Calculated properties

Q: What does r²SCAN+rVV10 give for Pt(MeCp)Me3 adsorbed on bare In0.5Ga0.5As(110) (coverage 0.69 per nm², intact) (remark: partly dissociated, with a bond stretched by over 18%; the alloy is an ordered stand-in)?
A: The net Bader charge on the adsorbate is -0.22 e and the vacuum level shift on adsorption is -0.38 eV.

Task: estimate the DFT (r2SCAN) result for the Mg(Ga)-F(N) complex in wurtzite gallium nitride (lowest-energy configuration for each charge state) (remark: not checked against measurements).
Answer: relaxation volume (charge +1, Fermi level at the valence band top) 7.3 Å³, relaxation volume (charge +1, Fermi level at the conduction band bottom) 13.0 Å³, slope of the formation energy with tensile biaxial strain in the (001) plane (charge +1, Fermi level at the valence band top) -175 meV/%, slope of the formation energy with tensile strain under uniaxial stress along [100] (charge +1, Fermi level at the valence band top, minimum over orientations) -68 meV/% and slope of the formation energy with tensile strain under uniaxial stress along [100] (charge +1, Fermi level at the valence band top, maximum over orientations) -54 meV/%

Task: estimate the LAK + Landauer transport result for Al at the Σ5 (310)[001] symmetric tilt grain boundary in bcc W (substituting for W, 3.15 solute atoms per nm²) (remark: the same calculation in r2SCAN missed its lab check on pure metals' clean boundaries; may not be converged).
Answer: specific resistance added to the clean boundary's 0.49 fΩ m², specific resistance 1.78 fΩ m², mean electron reflection probability 57.6 % and Landauer conductance per area 0.3247 ×10¹⁵ S/m²

Task: estimate the HSE06-D3(BJ)//r²SCAN+rVV10 result for the ligand transfer F* + AlCl(CH3)2 → Cl* + AlF(CH3)2, which hands Cl to a top Ga atom (originally bonded to 3 F and 2 O) on fluorinated β-Ga2O3(010) with 11.6×10¹⁴ F/cm² (periodic surface cell, 1.37 nm² in area) (remark: not checked against measurements; the surface is metastable, as it has a lower form).
Answer: adsorption energy before reaction (negative if bound) -2.27 eV and reaction energy (from the separated reactants to the adsorbed products, before desorption) -2.16 eV

Task: estimate the PBEsol on HSE06 geometries result for a Pd(Ga) center in zincblende gallium phosphide [F-43m, No. 216] (charge 0, spin 3/2, about Td symmetry, nucleus: Ga with 4 P at 2.36 Å, 7.7 Å from the atom with the most spin, mean of 12 alike) (remark: the ground state is unsure).
Answer: net spin on the atom (in its Voronoi cell) 0.006 electrons

Task: estimate the r²SCAN+rVV10 result for the band of the scissor of CH2 bonded to two C (the higher in wavenumber of 2 such; one mode per cell) at the reacting site after the step Ru(EtCp)2 → C14H17Ru* + H* (Ru(EtCp)2 dissociates at a C-H bond of an ethyl's CH3) on iridium(111) carrying a quarter monolayer of oxygen in fcc hollows, (2×2) (computational cell 1.0 nm² in area) (remark: such values missed their lab check in r2SCAN+rVV10; the product may have lower forms).
Answer: harmonic wavenumber 1431 cm-1

Task: estimate the hybrid DFT (HSE06) result for Mg on Al's site next to N on O's site in alpha-Al2O3 [R-3c] (in its lowest form at each charge) (remark: the supercell may bias an open shell's anisotropy; not checked against measurements).
Answer: transition level above the valence band top at a hydrostatic volume change of -1.5% (+1/0) 1.588 eV, transition level above the valence band top at a hydrostatic volume change of +1.5% (+1/0) 1.648 eV, transition level above the valence band top at -2% biaxial strain in the (001) plane (+1/0) 1.378 eV, transition level above the valence band top at +2% biaxial strain in the (001) plane (+1/0) 1.643 eV, transition level above the valence band top at -1% strain under uniaxial stress along [100] in the most favourable orientation (+1/0) 1.586 eV and transition level above the valence band top at +1% strain under uniaxial stress along [100] in the most favourable orientation (+1/0) 1.637 eV

Task: estimate the r²SCAN with semicore states result for an O atom (bonded to 1 In and 3 Ga at 1.94 to 2.18 Å) in amorphous In-Ga mixed oxide with a molar In-to-Ga ratio of 1:1 (defect-free, melt-quenched sample 6) (remark: such values missed their lab check; a learned potential made the glass).
Answer: quadrupole coupling C_Q of ¹⁷O 2.19 MHz

Q: What does LAK on r²SCAN geometries give for an In atom (neighbours O at 2.08, 2.14, 2.24 and 2.28 Å; H at 1.87 Å; nearest metal In at 3.12 Å; 1.87 Å from the defect) at an O vacancy holding one H (charge +1; as H on metal; the missing O was bonded to 3 In and 1 Zn; nearest metals In at 2.2 Å, In at 2.3 Å, Zn at 2.7 Å, In at 2.7 Å and Zn at 3.6 Å) in amorphous oxide with a metal composition of In:Ga:Zn = 10:1:1 (remark: such values missed their lab check, which had only other elements; a learned potential made the glass)?
A: The quadrupole coupling C_Q of ¹¹⁵In is 138 MHz and the field-gradient asymmetry η is 0.59.

Q: What does PBEsol on r²SCAN+rVV10 geometries give for a slab model of the tetragonal HfO2 (101) surface (P42/nmc, free-standing, 5 cation layers) (indexing cell 3.6 Å × 3.6 Å × 5.2 Å, H2O uptake of 5 per 45 Å² per side) (remark: not checked against measurements; it may have no barrier to the lower form; only metastable)?
A: The energy relative to the bulk monoclinic (P21/c) phase and free H2O at 0 K is -40.3 meV per cation.

Task: estimate the r²SCAN+rVV10 result for one NO molecule in As2Se3 in non-crystalline form (most stable site in a single supercell, center 2.9 Å from the nearest unperturbed host atom, shortest guest–host distance d(N–Se) = 2.86 Å, static) (remark: a learned potential made the glass; the search can miss sites where the gas takes an electron or reacts).
Answer: Bader charge of the molecule -0.16 e, share of the free molecule's spin that stays on it 0.96, bond length in the molecule 1.177 Å, largest displacement of an atom of the glass 0.46 Å and strain energy of the glass 0.05 eV

Task: estimate the G0W0@ωB97X-D3(BJ)//ωB97X-D3(BJ) result for gaseous SiMe(NH2) (name: amido(methyl)silicon) (remark: not checked against measurements).
Answer: binding energy of occupied level 6 (counted from the highest, with levels of like energy grouped) 22.4 eV and binding energy of occupied level 7 (counted from the highest, with levels of like energy grouped) 27.0 eV